Relaxed structures from a DFT study of As on Si's site near the interface of SiO2 on Si(001) (model 3)

They can include metastable forms and reference structures, such as a clean host or a free molecule. Learned potentials proposed many of the starting structures, and made any amorphous part.

A periodic cell (AsH12O138Si265, charge +1), relaxed in HSE06:
416
Lattice="10.8886 10.8886 0 -10.8886 10.8886 0 0.5359 0.1607 30.0152" pbc="T T T"
O 2.825 8.179 0.164
O 2.571 19.112 0.169
O -2.568 2.7 0.267
O -2.585 13.572 0.299
Si 1.674 7.089 0.616
Si 3.939 9.307 0.631
Si -6.473 14.996 0.606
Si 4.402 15.008 0.621
Si 1.22 1.37 0.71
Si 1.296 12.168 0.721
Si 1.5 17.907 0.662
Si -1.452 3.761 0.849
Si -3.283 7.299 0.806
Si -1.685 9.091 0.754
Si 9.12 9.116 0.759
Si -7.415 9.377 0.779
Si -3.657 12.42 0.776
Si 7.235 12.456 0.774
Si -1.462 14.639 0.848
Si -3.438 18.258 0.787
O -5.887 8.997 0.915
Si 2.835 5.395 1.846
Si 2.82 16.297 1.857
Si -2.502 5.472 2.036
Si 0.129 8.201 1.997
Si 5.576 8.199 1.954
Si 2.833 10.91 1.979
Si -5.214 13.652 2.045
Si -2.571 16.393 1.983
Si 0.008 19.073 2.027
Si -5.063 8.079 2.079
Si -2.572 10.82 2.096
Si 8.275 10.847 2.11
Si -8.216 11.075 2.099
Si 5.665 13.665 2.057
Si 0.015 2.632 2.218
Si 0.063 13.504 2.182
Si 1.51 4.077 3.328
Si -6.649 6.75 3.267
Si 4.227 6.747 3.268
Si 4.226 12.271 3.33
Si 1.494 14.972 3.336
Si -3.908 4.148 3.415
Si -1.121 6.778 3.41
Si 1.479 9.563 3.369
Si 6.83 9.557 3.421
Si -6.618 12.283 3.365
Si -3.912 15.037 3.406
Si -1.22 17.652 3.431
Si 1.406 20.409 3.39
Si -3.946 9.549 3.499
Si -1.245 12.147 3.513
Si 9.612 12.142 3.534
Si -5.318 5.46 4.745
Si -8.015 8.148 4.65
Si 2.867 8.14 4.651
Si -8.029 13.617 4.717
Si 2.863 13.623 4.704
Si -5.33 16.348 4.731
Si -2.636 19.051 4.721
Si -2.602 2.728 4.781
Si 0.198 5.415 4.766
Si -2.537 8.138 4.757
Si 0.155 10.844 4.823
Si -5.329 10.906 4.788
Si 5.529 10.93 4.773
Si -2.589 13.614 4.756
Si 0.166 16.311 4.753
Si 0.122 21.736 4.847
Si -1.199 4.065 6.106
Si -3.944 6.813 6.101
Si 1.544 6.806 6.086
Si -6.703 9.513 6.078
Si -1.215 9.495 6.149
Si 4.181 9.512 6.07
Si -9.383 12.253 6.106
Si -3.959 12.279 6.121
Si 1.508 12.262 6.098
Si 6.912 12.271 6.124
Si -6.669 14.977 6.09
Si -1.206 14.951 6.105
Si 4.213 14.977 6.088
Si -3.972 17.7 6.103
Si 1.526 17.694 6.07
Si -1.27 20.368 6.131
Si -2.58 5.428 7.441
Si -5.319 8.177 7.448
Si 2.843 10.879 7.445
Si -2.587 16.321 7.432
Si 0.137 19.025 7.442
Si 0.141 2.708 7.477
Si 2.875 5.448 7.467
Si 0.159 8.134 7.462
Si 5.556 8.182 7.452
Si -8.045 10.876 7.452
Si -2.592 10.892 7.463
Si 8.283 10.894 7.467
Si -5.316 13.629 7.464
Si 0.143 13.598 7.473
Si 5.566 13.632 7.466
Si 2.868 16.342 7.457
Si 1.509 4.075 8.812
Si -1.214 6.778 8.798
Si 4.225 6.816 8.836
Si -3.972 9.546 8.813
Si 1.488 9.52 8.813
Si 6.91 9.542 8.817
Si -1.232 12.246 8.836
Si 9.653 12.242 8.835
Si -6.683 12.256 8.785
Si 4.201 12.256 8.785
Si -3.938 14.978 8.815
Si 1.507 14.967 8.808
Si 6.949 14.974 8.816
Si -1.218 17.664 8.793
Si 4.224 17.704 8.826
Si 1.474 20.404 8.802
Si -2.597 8.146 10.119
Si -2.597 19.034 10.118
Si 0.14 5.419 10.161
Si 2.845 8.18 10.187
Si -5.34 10.927 10.158
Si 0.132 10.87 10.179
Si 5.546 10.929 10.159
Si -8.013 13.608 10.17
Si -2.597 13.616 10.196
Si 2.873 13.611 10.167
Si 8.29 13.614 10.197
Si -5.285 16.339 10.177
Si 0.139 16.31 10.159
Si 5.601 16.339 10.174
Si 2.841 19.068 10.177
Si 0.13 21.758 10.177
Si -1.214 4.085 11.542
Si -3.926 6.811 11.527
Si 1.501 6.768 11.52
Si -1.263 9.491 11.487
Si 9.626 9.489 11.487
Si -6.701 9.585 11.516
Si 4.191 9.586 11.523
Si -9.37 12.235 11.51
Si 1.518 12.239 11.511
Si -4.012 12.285 11.545
Si 6.876 12.284 11.547
Si -6.641 14.972 11.529
Si -1.213 14.975 11.542
Si 4.246 14.972 11.528
Si -3.922 17.699 11.529
Si 1.501 17.658 11.518
Si 0.169 2.702 12.848
Si 0.07 8.087 12.828
Si -5.314 8.217 12.806
Si 5.579 8.218 12.808
Si -2.674 10.837 12.8
Si 8.216 10.837 12.802
Si 0.169 13.593 12.85
Si 0.072 18.977 12.829
Si -2.569 5.45 12.913
Si 2.91 5.443 12.885
Si -8.039 10.921 12.941
Si 2.849 10.923 12.942
Si -2.567 16.339 12.915
Si 2.909 16.332 12.885
Si -5.328 13.662 12.983
Si 5.56 13.663 12.984
Si 1.433 9.437 14.119
Si -1.29 12.199 14.051
Si 9.601 12.199 14.053
Si 1.433 20.326 14.122
Si 1.56 4.046 14.211
Si 4.278 6.887 14.191
Si -4.007 9.522 14.239
Si 6.884 9.523 14.242
Si 1.559 14.938 14.214
Si 4.276 17.776 14.192
Si -1.232 6.79 14.318
Si -3.923 15.048 14.333
Si 6.965 15.048 14.333
Si -1.23 17.681 14.32
Si -6.692 12.296 14.369
Si 4.195 12.298 14.371
Si -0.007 10.754 15.373
Si 10.883 10.755 15.379
Si 2.816 8.173 15.509
Si -2.509 13.56 15.507
Si 8.38 13.56 15.509
Si 2.816 19.062 15.511
Si 0.215 5.387 15.565
Si -5.128 5.763 15.643
Si 5.762 5.764 15.642
Si -2.641 8.189 15.63
Si 8.249 8.191 15.632
Si 0.215 16.279 15.569
Si 3.037 2.971 15.745
Si -5.308 10.9 15.659
Si 5.581 10.902 15.66
Si 3.036 13.86 15.749
O 1.055 0.886 16.097
O 1.057 11.779 16.082
Si -0.782 3.65 16.756
Si -0.782 14.54 16.753
Si 4.211 4.631 16.85
Si 1.784 6.559 16.868
Si -6.884 9.634 16.874
Si 4.003 9.634 16.871
Si -1.496 9.757 16.883
Si 9.392 9.758 16.885
Si -3.625 12.043 16.9
Si 7.263 12.044 16.902
Si 4.209 15.521 16.853
Si 1.784 17.452 16.874
Si 0.818 2.017 17.231
O 2.333 2.61 17.234
Si -3.987 7.134 17.25
Si 6.902 7.135 17.248
Si 0.814 12.904 17.221
O 2.329 13.495 17.236
O 3.005 5.608 17.402
O -2.547 10.911 17.406
O 8.343 10.913 17.408
O 3.005 16.498 17.406
H -7.797 10.57 17.583
H 3.089 10.57 17.58
H -1.198 4.045 18.112
O -5.879 14.899 18.122
H -1.195 14.929 18.113
O 5.008 14.9 18.125
O 1.054 7.202 18.17
O -0.906 8.99 18.203
O -4.142 12.897 18.189
O 6.745 12.898 18.191
O 1.059 18.099 18.178
O -0.904 19.884 18.207
Si -5.52 8.543 18.378
Si 5.367 8.544 18.376
O 0.289 12.123 18.535
O 0.308 1.249 18.556
O -3.345 4.458 18.894
O -1.343 6.444 18.943
Si -0.282 7.678 18.929
Si -4.584 14.297 18.862
Si 6.301 14.297 18.867
O -3.341 15.347 18.885
O -1.339 17.334 18.936
Si -0.281 18.571 18.933
Si -2.914 6.02 19.121
Si -2.911 16.909 19.114
O -4.913 9.822 19.229
O 5.975 9.824 19.226
O -6.128 7.526 19.523
O 4.756 7.529 19.52
Si 0.028 1.248 20.141
Si 0.018 12.131 20.122
O 0.154 8.132 20.416
O -5.05 14.008 20.364
O 5.83 14.005 20.367
O 0.145 19.024 20.424
O -1.568 12.069 20.492
O 9.327 12.074 20.497
O 0.663 2.604 20.708
O -3.184 6.313 20.709
Si -5.243 10.403 20.71
Si 5.645 10.404 20.708
O -10.196 10.778 20.737
O 0.691 10.778 20.719
O -6.226 11.68 20.745
O 4.657 11.676 20.747
O 0.657 13.493 20.671
O -3.177 17.201 20.701
O -7.633 13.85 21.009
O 3.246 13.842 21.009
Si -6.332 7.676 21.128
Si 4.559 7.676 21.126
Si -6.172 13.228 21.215
Si 4.708 13.224 21.217
O 7.033 10.893 21.346
O 1.601 4.96 21.441
Si 0.04 9.439 21.36
O -3.855 10.885 21.353
O 1.591 15.849 21.398
Si 0.034 20.329 21.372
O 3.041 7.261 21.481
O -5.98 9.209 21.529
O 4.915 9.208 21.528
O 3.035 18.151 21.476
Si 1.791 3.341 21.586
O -1.54 9.705 21.608
O 9.344 9.714 21.622
Si -2.298 11.132 21.606
Si 8.588 11.142 21.608
Si 1.774 14.23 21.56
O -5.369 6.703 21.976
O 5.526 6.701 21.965
Si -3.883 6.112 22.16
Si -3.875 17.005 22.153
Si 2.338 6.085 22.336
Si 2.322 16.965 22.308
O -3.934 4.558 22.629
O -3.92 15.454 22.63
O -5.672 13.405 22.746
O 0.777 9.175 22.762
O 5.204 13.402 22.75
O 0.762 20.055 22.778
O -2.14 11.828 23.045
O 8.736 11.848 23.044
O 1.558 2.812 23.09
O 3.486 5.287 23.147
O 1.513 13.712 23.064
O 3.461 16.151 23.119
O -3.159 6.944 23.348
O -3.149 17.855 23.328
O 1.349 6.719 23.436
O 1.325 17.586 23.408
Si -4.688 14.383 23.581
Si 6.183 14.384 23.585
H 1.998 3.245 23.825
H 1.956 14.131 23.805
Si 0.661 8.086 23.941
Si 0.658 18.95 23.944
O -0.868 7.759 24.254
O -0.864 18.634 24.296
O -3.67 13.451 24.414
O 7.2 13.46 24.429
Si -2.803 12.091 24.482
Si 8.086 12.11 24.486
Si 3.902 16.004 24.65
Si 3.935 5.127 24.676
Si -2.301 7.22 24.687
O -5.56 15.215 24.662
O 5.308 15.226 24.658
Si -2.317 18.111 24.688
O -3.724 10.805 24.894
O 7.187 10.823 24.925
O 2.74 4.234 25.328
O 1.345 8.658 25.268
O 2.719 15.109 25.315
O 4.043 17.454 25.339
O 1.384 19.499 25.265
O 4.097 6.565 25.379
O -2.147 5.833 25.526
O -1.581 12.308 25.517
O 9.318 12.349 25.505
O -2.201 16.706 25.503
O -2.952 8.368 25.639
O 7.926 8.37 25.642
O -5.462 8.836 25.739
O 5.42 8.871 25.711
H 2.82 10.635 25.835
Si -4.011 9.563 25.894
Si 6.874 9.573 25.91
H -8.059 10.604 25.856
O 0.762 2.688 26.169
O 0.734 13.579 26.172
Si -6.351 7.655 26.422
Si 4.543 7.706 26.433
Si -8.746 9.435 26.418
Si 2.134 9.475 26.412
Si -0.737 2.244 26.629
Si 2.033 3.573 26.616
Si -0.762 13.116 26.638
Si 2.013 14.456 26.61
O -1.528 3.619 26.985
Si -1.916 5.197 26.993
O 3.231 8.434 27.037
O -1.575 14.488 26.963
Si -1.965 16.064 26.966
O -7.635 8.415 27.067
O -7.756 13.514 27.333
O 3.111 13.522 27.334
O -3.928 10.205 27.403
O 6.921 10.188 27.419
O 5.299 15.036 27.423
O -5.715 15.218 27.388
O -5.502 6.833 27.541
O 1.096 9.996 27.541
O -5.33 12.555 27.545
O 1.09 20.843 27.539
O 1.62 4.763 27.615
O 5.416 6.956 27.589
O 1.601 15.665 27.593
O -0.708 6.022 27.722
O -0.75 16.889 27.682
O -3.289 5.373 27.823
O 5.356 12.331 27.757
O -3.325 16.256 27.809
O -0.564 12.079 27.876
O 10.336 12.071 27.852
Si -6.287 13.808 27.935
Si 4.561 13.711 28.01
Si 6.02 16.332 28.096
Si -4.893 16.426 28.107
As -4.95 11.11 28.507
Si 6.146 11.116 28.493
Si 0.512 16.366 28.546
Si 0.574 5.518 28.578
Si 0.132 10.781 28.567
Si 11.029 10.78 28.55
O -0.939 9.728 29.195
O 9.955 9.761 29.216
O 1.379 6.707 29.316
O 5.108 10.184 29.317
O 1.269 17.559 29.331
H -3.19 7.241 29.429
O -3.658 11.827 29.437
H -3.171 18.17 29.369
O 7.205 11.817 29.488
O -6.399 13.989 29.546
O 0.021 4.443 29.643
O 4.404 14.017 29.595
O -0.034 15.277 29.59
O 5.762 16.249 29.703
O -5.125 16.27 29.712
H 2.44 2.461 29.829
O -9.875 11.29 29.815
H 2.389 13.266 29.764
O 0.946 11.252 29.879

A periodic cell (AsH12O138Si265, net moment 1 μB), relaxed in HSE06:
416
Lattice="10.8886 10.8886 0 -10.8886 10.8886 0 0.5359 0.1607 30.0152" pbc="T T T"
O 2.817 8.183 0.171
O 2.813 18.836 0.166
O -2.575 2.701 0.273
O -2.608 13.576 0.3
Si -6.73 8.851 0.379
Si 1.661 7.093 0.62
Si 3.938 9.304 0.636
Si -6.467 15.012 0.602
Si 4.402 14.977 0.638
Si 1.259 1.419 0.742
Si 1.282 12.16 0.731
Si 1.602 17.854 0.671
Si -3.384 7.325 0.817
Si -1.739 9.092 0.762
Si -3.687 12.425 0.775
Si 7.25 12.44 0.787
Si -3.403 18.273 0.791
Si -1.703 20 0.77
Si -1.476 3.779 0.863
O -7.197 10.335 0.864
Si -1.473 14.627 0.85
Si 2.827 5.401 1.847
Si 5.591 8.2 1.95
Si 2.807 16.216 1.903
Si -2.555 5.492 2.024
Si -5.245 8.054 2.035
Si 0.093 8.2 1.987
Si 2.824 10.902 1.984
Si -8.113 11.088 2.016
Si -2.547 16.403 1.985
Si 0.107 19.084 2.004
Si -2.621 10.821 2.1
Si 8.309 10.839 2.114
Si 5.672 13.64 2.069
Si -5.229 13.666 2.059
Si 0.001 2.654 2.228
Si 0.034 13.476 2.195
Si 1.487 4.103 3.338
Si 4.229 6.752 3.262
Si -9.397 9.573 3.335
Si 4.223 12.256 3.338
Si 4.208 17.572 3.313
Si -3.917 4.139 3.425
Si -1.169 6.789 3.403
Si -4.067 9.55 3.424
Si 1.455 9.555 3.363
Si 6.847 9.556 3.417
Si -6.671 12.337 3.387
Si 1.476 14.918 3.366
Si -3.906 15.05 3.397
Si -1.167 17.672 3.401
Si -1.281 12.127 3.522
Si 9.625 12.146 3.545
Si -8.022 8.145 4.642
Si 2.857 8.141 4.644
Si -2.619 8.161 4.707
Si 2.855 13.588 4.726
Si -8.048 13.662 4.741
Si -5.326 16.356 4.728
Si -2.605 19.049 4.704
Si -2.603 2.723 4.785
Si 0.167 5.439 4.761
Si -10.725 10.84 4.815
Si 0.132 10.831 4.823
Si -5.368 10.935 4.772
Si 5.535 10.919 4.773
Si -2.603 13.618 4.76
Si 0.167 16.307 4.754
Si 5.553 16.313 4.77
Si -1.208 4.07 6.107
Si -3.964 6.81 6.093
Si 1.527 6.814 6.082
Si -6.712 9.515 6.068
Si -1.264 9.484 6.123
Si 4.177 9.507 6.065
Si 1.492 12.237 6.108
Si -9.389 12.264 6.105
Si -3.976 12.276 6.115
Si 6.91 12.266 6.127
Si 4.203 14.948 6.108
Si -6.675 15.003 6.1
Si -1.211 14.952 6.103
Si -3.958 17.707 6.088
Si 1.527 17.695 6.067
Si -1.245 20.379 6.111
Si -2.591 5.433 7.436
Si 0.129 8.138 7.446
Si -5.33 8.182 7.442
Si 5.561 8.18 7.443
Si -8.051 10.879 7.445
Si 2.837 10.864 7.45
Si -2.591 16.322 7.43
Si 0.135 19.023 7.437
Si 0.135 2.712 7.477
Si 2.865 5.466 7.471
Si -2.605 10.895 7.457
Si 8.293 10.889 7.455
Si -5.327 13.633 7.459
Si 0.136 13.595 7.471
Si 5.561 13.613 7.479
Si 2.862 16.338 7.456
Si 1.506 4.079 8.809
Si -1.223 6.776 8.796
Si 4.223 6.824 8.835
Si -3.98 9.545 8.809
Si 1.469 9.513 8.807
Si 6.914 9.542 8.808
Si -1.24 12.244 8.832
Si 4.194 12.242 8.793
Si 9.649 12.244 8.832
Si -6.69 12.257 8.781
Si -3.945 14.978 8.81
Si 1.501 14.964 8.807
Si 6.943 14.974 8.814
Si -1.221 17.665 8.789
Si 4.219 17.704 8.823
Si 1.47 20.407 8.797
Si -2.603 8.147 10.116
Si -2.6 19.033 10.115
Si 0.136 5.42 10.159
Si 2.837 8.182 10.183
Si -5.345 10.929 10.154
Si 0.126 10.871 10.176
Si 5.547 10.921 10.159
Si -8.018 13.61 10.167
Si -2.603 13.617 10.191
Si 2.869 13.608 10.167
Si 8.286 13.615 10.194
Si -5.291 16.34 10.174
Si 0.135 16.31 10.156
Si 5.595 16.34 10.171
Si 2.837 19.069 10.172
Si 0.127 21.758 10.173
Si -1.217 4.085 11.539
Si -3.929 6.81 11.524
Si 1.498 6.767 11.518
Si -1.267 9.49 11.485
Si 9.623 9.49 11.484
Si -6.705 9.586 11.512
Si 4.187 9.584 11.521
Si -9.374 12.236 11.507
Si 1.513 12.238 11.509
Si -4.015 12.285 11.542
Si 6.874 12.283 11.544
Si -6.644 14.972 11.527
Si -1.218 14.975 11.538
Si 4.243 14.972 11.525
Si -3.926 17.699 11.526
Si 1.498 17.659 11.513
Si 0.167 2.702 12.846
Si 0.068 8.087 12.826
Si -5.316 8.219 12.802
Si 5.575 8.216 12.807
Si -2.676 10.838 12.798
Si 8.215 10.837 12.8
Si 0.166 13.593 12.847
Si 0.07 18.977 12.826
Si 2.908 5.443 12.884
Si -2.571 5.45 12.911
Si -8.042 10.922 12.937
Si 2.847 10.923 12.939
Si -2.57 16.339 12.913
Si 2.906 16.334 12.88
Si -5.33 13.663 12.981
Si 5.558 13.662 12.98
Si -1.29 12.199 14.05
Si 1.432 9.436 14.117
Si 9.6 12.199 14.053
Si 1.432 20.328 14.12
Si 1.558 4.046 14.209
Si 4.277 6.885 14.192
Si -4.009 9.522 14.236
Si 6.881 9.523 14.239
Si 1.557 14.94 14.209
Si 4.274 17.777 14.189
Si -1.233 6.79 14.316
Si -3.923 15.048 14.332
Si 6.964 15.048 14.331
Si -1.23 17.679 14.317
Si -6.694 12.297 14.366
Si 4.196 12.297 14.366
Si -0.005 10.755 15.372
Si 10.883 10.755 15.378
Si 2.816 8.173 15.508
Si -2.507 13.561 15.507
Si 8.379 13.561 15.508
Si 2.816 19.064 15.51
Si 0.214 5.387 15.564
Si -5.127 5.767 15.639
Si 5.763 5.763 15.642
Si -2.64 8.191 15.628
Si 8.25 8.191 15.627
Si 0.215 16.279 15.569
Si 3.038 2.973 15.742
Si -5.308 10.902 15.657
Si 5.58 10.902 15.659
Si 3.039 13.864 15.736
O 1.055 0.882 16.103
O 1.061 11.777 16.081
Si -0.781 3.649 16.754
Si -0.778 14.536 16.755
Si 4.21 15.523 16.845
Si 4.211 4.632 16.85
Si 1.784 6.559 16.866
Si -6.883 9.636 16.872
Si 4.005 9.631 16.872
Si -1.495 9.759 16.88
Si 9.392 9.757 16.882
Si -3.624 12.043 16.897
Si 7.262 12.043 16.902
Si 1.785 17.453 16.872
Si 0.821 2.02 17.231
O 2.335 2.613 17.233
Si -3.987 7.136 17.247
Si 6.907 7.134 17.246
Si 0.826 12.905 17.218
O 2.339 13.499 17.227
O 3.005 5.608 17.403
O -2.545 10.912 17.405
O 8.344 10.913 17.408
O 3.005 16.498 17.403
H -7.795 10.572 17.584
H 3.093 10.564 17.588
H -1.193 4.043 18.113
O -5.881 14.898 18.124
H -1.19 14.923 18.115
O 5.009 14.897 18.115
O 1.055 7.203 18.169
O -0.904 8.992 18.201
O -4.143 12.896 18.186
O 6.745 12.895 18.193
O 1.062 18.1 18.177
O -0.904 19.883 18.205
Si -5.521 8.544 18.377
Si 5.377 8.544 18.373
O 0.326 12.126 18.541
O 0.317 1.26 18.563
O -3.344 4.458 18.884
O -1.342 6.446 18.94
Si -0.28 7.68 18.927
Si -4.584 14.297 18.861
Si 6.301 14.298 18.861
O -3.341 15.347 18.882
O -1.335 17.332 18.932
Si -0.278 18.571 18.931
Si -2.913 6.02 19.116
Si -2.906 16.908 19.113
O -4.905 9.818 19.231
O 5.981 9.829 19.22
O -6.138 7.53 19.519
O 4.779 7.528 19.524
Si 0.034 1.251 20.147
Si 0.037 12.128 20.124
O 0.157 8.134 20.414
O -5.045 14.005 20.363
O 5.829 14.016 20.363
O 0.146 19.025 20.423
O -1.555 12.056 20.462
O 9.332 12.078 20.496
O 0.67 2.603 20.726
O -3.179 6.305 20.706
Si -5.228 10.396 20.715
Si 5.648 10.414 20.699
O -10.195 10.776 20.737
O 0.707 10.776 20.728
O 4.659 11.685 20.733
O 0.661 13.491 20.691
O -3.166 17.196 20.702
O -6.212 11.672 20.753
O -7.626 13.835 21.013
O 3.248 13.85 21.014
Si -6.33 7.671 21.126
Si 4.579 7.682 21.129
Si -6.161 13.221 21.22
Si 4.711 13.23 21.215
O -3.837 10.881 21.35
O 7.035 10.903 21.339
Si 0.052 9.436 21.366
O 1.59 15.852 21.423
Si 0.034 20.328 21.373
O 1.626 4.955 21.454
O 3.064 7.252 21.478
O -5.962 9.2 21.533
O 4.915 9.221 21.522
O 3.037 18.153 21.483
Si 1.805 3.335 21.599
O -1.525 9.71 21.619
O 9.343 9.714 21.615
Si -2.28 11.138 21.595
Si 8.591 11.145 21.605
Si 1.779 14.233 21.577
O -5.371 6.684 21.959
O 5.554 6.728 21.98
Si -3.884 6.098 22.154
Si -3.855 17.009 22.161
Si 2.375 6.077 22.344
Si 2.326 16.972 22.327
O -3.931 4.545 22.622
O -3.921 15.459 22.633
O -5.661 13.403 22.748
O 5.212 13.393 22.747
O 0.793 9.158 22.763
O 0.761 20.059 22.779
O 8.743 11.847 23.041
O -2.105 11.871 23.013
O 1.578 2.809 23.104
O 1.532 13.708 23.08
O 3.467 16.158 23.132
O 3.527 5.282 23.151
O -3.172 6.931 23.345
O -3.107 17.848 23.328
O 1.335 17.602 23.427
O 1.4 6.714 23.451
Si -4.679 14.382 23.586
Si 6.191 14.375 23.586
H 2.001 3.256 23.843
H 1.966 14.138 23.82
Si 0.672 8.065 23.939
Si 0.674 18.971 23.963
O -0.854 7.692 24.2
O -0.845 18.657 24.33
O -3.65 13.452 24.404
O 7.211 13.454 24.428
Si -2.777 12.095 24.456
Si 8.106 12.11 24.49
Si 3.956 5.131 24.691
Si -2.291 7.198 24.673
O -5.548 15.202 24.677
O 5.315 15.215 24.658
Si 3.918 16.011 24.663
Si -2.296 18.112 24.703
O -3.689 10.786 24.806
O 7.211 10.824 24.934
O 2.742 4.263 25.337
O 1.311 8.649 25.282
O 2.729 15.124 25.33
O 4.09 17.464 25.336
O 1.412 19.538 25.266
O 4.133 6.575 25.377
O -2.161 5.819 25.527
O -1.563 12.308 25.501
O 9.347 12.355 25.492
O -2.175 16.709 25.515
O -2.9 8.375 25.609
O 7.919 8.363 25.646
O 5.418 8.898 25.708
O -5.405 8.841 25.764
H 2.782 10.632 25.837
Si -3.951 9.578 25.863
Si 6.882 9.577 25.918
H -8.01 10.616 25.87
O 0.79 2.685 26.167
O 0.74 13.581 26.175
Si -6.307 7.66 26.432
Si 4.553 7.725 26.434
Si -8.706 9.453 26.433
Si 2.111 9.466 26.42
Si -0.71 2.24 26.627
Si 2.058 3.571 26.628
Si -0.757 13.114 26.637
Si 2.022 14.454 26.62
O -1.508 3.613 26.977
Si -1.907 5.187 26.994
O 3.225 8.433 27.025
O -1.576 14.484 26.961
Si -1.953 16.064 26.982
O -7.603 8.413 27.058
O -3.803 10.29 27.322
O -7.709 13.517 27.31
O 3.123 13.51 27.327
O 6.931 10.183 27.428
O 5.311 15.022 27.429
O -5.737 15.29 27.385
O -5.472 6.816 27.544
O -5.22 12.662 27.506
O 1.629 4.74 27.644
O 5.439 7.005 27.596
O 1.076 9.972 27.556
O 1.613 15.652 27.61
O 1.137 20.864 27.554
O -0.69 6.019 27.698
O -0.735 16.876 27.704
O -3.272 5.347 27.84
O 10.355 12.066 27.843
O 5.367 12.32 27.754
O -3.321 16.27 27.811
O -0.564 12.071 27.869
Si -6.245 13.844 27.918
Si 4.57 13.698 28.014
Si 6.034 16.314 28.112
Si -4.887 16.466 28.117
As -4.918 11.13 28.414
Si 6.152 11.109 28.503
Si 0.575 5.515 28.583
Si 0.113 10.772 28.577
Si 11.078 10.804 28.572
Si 0.526 16.347 28.574
O -0.967 9.731 29.205
O 10.005 9.776 29.229
O 1.382 6.711 29.31
O 5.104 10.181 29.318
H -3.196 7.248 29.415
O 1.285 17.519 29.374
H -3.138 18.188 29.373
O -3.672 11.794 29.458
O 7.207 11.807 29.5
O -6.375 14.016 29.528
O 4.407 13.992 29.598
O -0.034 15.237 29.589
O -0.009 4.468 29.654
O 5.768 5.415 29.721
O 5.756 16.226 29.715
O -9.847 11.353 29.822
H 2.375 13.269 29.781
H 2.386 2.574 29.854
O 0.94 11.246 29.878
